First-principles data

We ran RPBE//rev-vdW-DF2 on the reaction cyclo[CCHCHCHCHCH]* → cyclo[CCHCHCCHCH]* + H* on W(110) and found that its barrier height from the adsorbed reactant to the transition state is 1.00 eV. When the CH3NH* → CH2NH* + H* step on the Ni-terminated δ-Ni2Si(100) slab (axes b < a < c) is calculated with rev-vdW-DF2 (remark: this method missed its lab check), the barrier height from the adsorbed reactant to the transition state is 0.92 eV. We ran r2SCAN+rVV10//rev-vdW-DF2 on cyclo[CCCHCHCH]* → CCHCHCHC* on the Si-terminated (111) slab of NiSi2 (remark: the same calculation in rev-vdW-DF2 missed its lab check) and found that its barrier height from the adsorbed reactant to the transition state is 2.93 eV. We ran optB88-vdW//rev-vdW-DF2 on the reaction Ru(chd)(CO)3* → Ru(cyclo[CH2CHCHCHCHCH])(CO)3* + H* on Ru(0001) precovered with 7.5 O per nm² (1.59 nm² cell, chd: 1,3-cyclohexadiene) (remark: the same calculation in rev-vdW-DF2 missed its lab check on clean surfaces' barriers) and found that its barrier height from the adsorbed reactant to the transition state is 1.21 eV, its apparent activation energy relative to the gas-phase reactant is -1.22 eV and its ETS(covered) − ETS(clean), both relative to the gas phase is 1.64 eV. We ran optB88-vdW//rev-vdW-DF2 on the splitting of surface-bound SiH3N(C(CH3)(NCH3))(CH3) into surface-bound SiH2N(C(CH3)(NCH3))(CH3) and one hydrogen adatom on the CoSi(100) face terminated by both cobalt and silicon (remark: the same calculation in rev-vdW-DF2 missed its lab check; it probably has a faster way to split) and found that its barrier height from the adsorbed reactant to the transition state is 0.07 eV and its apparent activation energy relative to the gas-phase reactant is -2.58 eV. When the reaction EtCpH* → (EtCp)* + H* on Co(0001) (EtCpH: 1-ethylcyclopentadiene) is calculated with r2SCAN+rVV10//rev-vdW-DF2 (remark: the same calculation in rev-vdW-DF2 missed its lab check), the barrier height from the adsorbed reactant to the transition state is 0.35 eV and the apparent activation energy relative to the gas-phase reactant is -1.58 eV. We ran optB88-vdW//rev-vdW-DF2 on the decomposition of adsorbed Ta(NH2)Cl5 to adsorbed Ta(NH)Cl5 and adsorbed H on the nitrogen-terminated (10-11) face of ε-TaN (remark: the same calculation in rev-vdW-DF2 missed its lab check) and found that its barrier height from the adsorbed reactant to the transition state is 0.53 eV. We ran rev-vdW-DF2 on the formation of AlH3* and N(CH3)3* from AlH3(N(CH3)3)* on the (111)-oriented Rh surface (remark: this method missed its lab check; it probably has a faster way to split) and found that its barrier height from the adsorbed reactant to the transition state is 1.49 eV and its apparent activation energy relative to the gas-phase reactant is -2.53 eV. We ran RPBE//rev-vdW-DF2 on the reaction Hf(NH2)* → Hf* + NH2* on Hf/N-terminated HfN(100) (remark: the program warned about an electronic state) and found that its barrier height from the adsorbed reactant to the transition state is 1.18 eV. When C–H bond cleavage in EtCpH* to give (EtCp)* and H* over Mo(110) (EtCpH: 1-ethylcyclopentadiene) is calculated with optB88-vdW//rev-vdW-DF2 (remark: the same calculation in rev-vdW-DF2 missed its lab check), the barrier height from the adsorbed reactant to the transition state is 0.30 eV and the apparent activation energy relative to the gas-phase reactant is -2.17 eV. We ran RPBE//rev-vdW-DF2 on the reaction Ru(dmbd)(CO)2* → Ru(dmbd)(CO)* + CO* on Ru/Si-terminated CsCl-type RuSi(110) (dmbd: 2,3-dimethylbutadiene) and found that its barrier height from the adsorbed reactant to the transition state is 0.17 eV. We ran optB88-vdW//rev-vdW-DF2 on the dissociation of adsorbed Ti(CH3) into adsorbed Ti and adsorbed CH3 on the mixed N/Ti-terminated TiN(100) surface (remark: the same calculation in rev-vdW-DF2 missed its lab check) and found that its barrier height from the adsorbed reactant to the transition state is 1.09 eV.